Computed values

With r2SCAN, we obtain for neutral La_i in La2Pt6Pd2P in Cm (33-atom supercell) a density of electronic states g(E) within roughly 0.4 eV on either side of the Fermi level of 0.412 states/eV per atom.
With r2SCAN, we obtain for P_As in HfRhAs in Pnma (1 out of 8) (remark: doubtful) a density of electronic states g(E) within roughly 0.4 eV on either side of the Fermi level of 0.215 states/eV per atom.
Calculations on the (11-20) Sc2ZrO surface in P63/mmc (slab thickness = 7.9 Å) with PBEsol yield a surface formation energy of 1.6 J m-2.
Calculations on Sc_Y (next to 1 Ni and 6 Pt) in Y3Pt2Ni in P21/m (1 out of 12) with r2SCAN yield a density of electronic states g(E) within roughly 0.4 eV on either side of the Fermi level of 0.618 states/eV per atom.
Calculations on Te substituting for Ni in O1-NiO2 in P-3m1 (1 in 9) with r2SCAN+D3(BJ) yield an a of 2.830 angstrom and an average bond length at the dopant site (6 nearest neighbors) of 1.935 angstrom.
Calculations on Zn3Al2Te6 in R3 with DD-RSH-CAM yield a calculated largest energy gap near the Fermi level of 2.518 eV and a calculated ε(lowest unoccupied) − ε(highest occupied) of 2.518 eV.
With PBEsol, we obtain for Ca10LiIn in P-1 a G_H of 9.97 GPa, an aggregate Young's modulus Y (VRH) of 25.54 GPa, a maximum phonon frequency at Γ (simulation cell) of 260.0 cm⁻¹, an alloy formation enthalpy from the C2/m parent compounds Ca5In and Ca5Li of -0.102 meV/atom, a Hill-averaged Poisson ratio of 0.281 and a longitudinal wave speed c_L in a polycrystal of 4.071 km/s.
Calculations on a (11-20) film of PdTe (about 10 Å thick, with Fe for the outermost Pd) with LDA yield a net spin moment of 0.4 μB per atom.